[r2SCAN, against HSE06's band edges] Cu2ZnSiTe2Se2 (space group C2), Sb-for-Se substitution: trap depth of the deepest defect level, relative to the nearest band edge = 0.35 eV
[r2SCAN+rVV10, against HSE06's band edges] W2NCl9 (space group P2_1/c), Se in an interstitial position: trap depth of the deepest defect level, relative to the nearest band edge = 1.00 eV
[r2SCAN, against HSE06's band edges] Sr3W2O9 (space group C2/c), Ga in an interstitial position: trap depth of the deepest defect level, relative to the nearest band edge = 0.96 eV
[a hydrogen-like model (on r2SCAN+rVV10's band mass)] HgCdTeS (space group R3m), H in an interstitial position (remark: a hydrogen-like estimate): trap depth of the deepest defect level, relative to the nearest band edge = 0.01 eV, donor ionization energy = 0.01 eV
[a hydrogen-like model (on r2SCAN's band mass)] Be2Ge2As3P (space group C2), Li on Be's site (remark: a hydrogen-like estimate): trap depth of the deepest defect level, relative to the nearest band edge = 0.04 eV, dopant acceptor ionization energy EA − EV = 0.04 eV
[r2SCAN+rVV10, against HSE06's band edges] GeAs2Se4 (space group R-3m), Zn in an interstitial position: trap depth of the deepest defect level, relative to the nearest band edge = 0.35 eV
[r2SCAN, against HSE06's band edges] 3C-SiC (space group F-43m), interstitial Mn: trap depth of the deepest defect level, relative to the nearest band edge = 0.88 eV
[a hydrogen-like model (on r2SCAN+rVV10's band mass)] rock-salt cadmium sulphide, H in an interstitial position (remark: a hydrogen-like estimate): trap depth of the deepest defect level, relative to the nearest band edge = 0.00 eV, donor ionization energy = 0.00 eV
[a hydrogen-like model (on r2SCAN+rVV10's band mass)] MgSnAsP (space group I2_12_12_1), Li-for-Mg substitution (remark: a hydrogen-like estimate): trap depth of the deepest defect level, relative to the nearest band edge = 0.04 eV, dopant acceptor ionization energy EA − EV = 0.04 eV
[r2SCAN, against HSE06's band edges] Mg6NiO8 (space group Fm-3m), Li-for-Mg substitution: trap depth of the deepest defect level, relative to the nearest band edge = 1.26 eV, acceptor ionization energy ΔEA from the valence band edge = 1.26 eV, classical barrier for nonradiative carrier capture = 0.64 eV, acceptor-related emission peak energy = 1.29 eV
[r2SCAN+rVV10, against HSE06's band edges] Ag2GeSe2S (space group Cmc2_1), H in an interstitial position: trap depth of the deepest defect level, relative to the nearest band edge = 0.38 eV, donor ionization energy = 0.38 eV, acceptor ionization energy ΔEA from the valence band edge = 0.69 eV, formation energy of H_i⁺ at the VBM = 0.65 eV
[r2SCAN, against HSE06's band edges] Ga4TiO8 (space group C2/m), Be in an interstitial position: trap depth of the deepest defect level, relative to the nearest band edge = 0.70 eV
[r2SCAN+rVV10, against HSE06's band edges] RbBa2Bi5 (space group Cmc21), interstitial H: trap depth of the deepest defect level, relative to the nearest band edge = 0.06 eV, donor ionization energy = 0.21 eV, acceptor ionization energy ΔEA from the valence band edge = 0.06 eV, formation energy of H_i⁺ at the VBM = 1.35 eV
[r2SCAN, against HSE06's band edges] In2SnO5 (space group Pnma), Co in an interstitial position: trap depth of the deepest defect level, relative to the nearest band edge = 1.13 eV
[r2SCAN+rVV10, against HSE06's band edges] 2H-gallium(II) sulfide, H in an interstitial position: trap depth of the deepest defect level, relative to the nearest band edge = 1.17 eV, donor ionization energy = 1.23 eV, acceptor ionization energy ΔEA from the valence band edge = 1.17 eV, formation energy of H_i⁺ at the VBM = 0.83 eV
[a hydrogen-like model (on r2SCAN+rVV10's band mass)] CdSnAsP (space group I2_12_12_1), H in an interstitial position (remark: a hydrogen-like estimate): trap depth of the deepest defect level, relative to the nearest band edge = 0.00 eV, donor ionization energy = 0.00 eV
[r2SCAN+rVV10, against HSE06's band edges] monoclinic GaTe (space group C2/m), interstitial Al: trap depth of the deepest defect level, relative to the nearest band edge = 0.06 eV
[r2SCAN, against HSE06's band edges] Ga7AlO12 (space group P-1), Ag in an interstitial position: trap depth of the deepest defect level, relative to the nearest band edge = 1.07 eV
[r2SCAN+rVV10, against HSE06's band edges] Cu2InAlTe4 (space group I-4), Ni-for-Cu substitution: trap depth of the deepest defect level, relative to the nearest band edge = 0.46 eV, donor ionization energy = 1.16 eV, acceptor ionization energy ΔEA from the valence band edge = 1.09 eV, classical barrier for nonradiative carrier capture = 1.79 eV, acceptor-related emission peak energy = 0.96 eV
[r2SCAN+rVV10, against HSE06's band edges] defect chalcopyrite HgIn2Te4 (space group I-4), Sb on Te's site: trap depth of the deepest defect level, relative to the nearest band edge = 0.33 eV, donor ionization energy = 1.21 eV, dopant acceptor ionization energy EA − EV = 0.33 eV
[r2SCAN+rVV10, against HSE06's band edges] SrCaMgP2 (space group Cmc2_1), H in an interstitial position: trap depth of the deepest defect level, relative to the nearest band edge = 0.80 eV, donor ionization energy = 0.80 eV, acceptor ionization energy ΔEA from the valence band edge = 0.96 eV, formation energy of H_i⁺ at the VBM = 0.27 eV
[a hydrogen-like model (on r2SCAN+rVV10's band mass)] In8SbAs7 (space group F-43m), H in an interstitial position (remark: a hydrogen-like estimate): trap depth of the deepest defect level, relative to the nearest band edge = 0.00 eV, donor ionization energy = 0.00 eV
[r2SCAN+rVV10, against HSE06's band edges] MgHg4S5 (space group I-4m2), Fe in an interstitial position: trap depth of the deepest defect level, relative to the nearest band edge = 0.13 eV
[r2SCAN+rVV10, against HSE06's band edges] bismuth(III) selenide (space group C2/m), Cu in an interstitial position: trap depth of the deepest defect level, relative to the nearest band edge = 0.23 eV
[r2SCAN+rVV10, against HSE06's band edges] SrHgSiSe4 (space group Ama2), As-for-Se substitution: trap depth of the deepest defect level, relative to the nearest band edge = 0.80 eV, acceptor ionization energy ΔEA from the valence band edge = 0.80 eV, classical barrier for nonradiative carrier capture = 0.71 eV, acceptor-related emission peak energy = 1.11 eV
[r2SCAN, against HSE06's band edges] InGa3O6 (space group P-1), interstitial Ag: trap depth of the deepest defect level, relative to the nearest band edge = 0.90 eV
[r2SCAN, against HSE06's band edges] InS (space group I4/mmm), interstitial Fe: trap depth of the deepest defect level, relative to the nearest band edge = 0.19 eV
[r2SCAN, against HSE06's band edges] yttrium gallium garnet (space group Ia-3d), Mg in an interstitial position: trap depth of the deepest defect level, relative to the nearest band edge = 1.24 eV
[r2SCAN+rVV10, against HSE06's band edges] Mg4Se3S (space group R3m), H in an interstitial position: trap depth of the deepest defect level, relative to the nearest band edge = 1.84 eV, donor ionization energy = 1.85 eV, acceptor ionization energy ΔEA from the valence band edge = 1.84 eV, formation energy of H_i⁺ at the VBM = 0.20 eV
[r2SCAN+rVV10, against HSE06's band edges] Na2ZrS3 (space group C2/m), P-for-S substitution: trap depth of the deepest defect level, relative to the nearest band edge = 1.14 eV, donor ionization energy = 1.58 eV, dopant acceptor ionization energy EA − EV = 1.14 eV
[a hydrogen-like model (on r2SCAN's band mass)] Cu3POSe3 (space group Cm), Si-for-P substitution (remark: a hydrogen-like estimate): trap depth of the deepest defect level, relative to the nearest band edge = 0.06 eV, dopant acceptor ionization energy EA − EV = 0.06 eV
[r2SCAN, against HSE06's band edges] Bi3ScO6 (space group R-3), interstitial Ga: trap depth of the deepest defect level, relative to the nearest band edge = 1.03 eV